Computed values

According to GFN1-xTB (tight binding), ordered Ta0.25Nb0.75S2 in P2/m, #10 (ε_biax = +1.5% in the (001) plane) (remark: doubtful: this method may have relaxed the cell to another structure than the given one) has a volume of 16.7 Å³ per atom.

At the GGA-PBEsol level, IrBi2 in P21/c, #14 shows a volume of 24.6 Å³ per atom.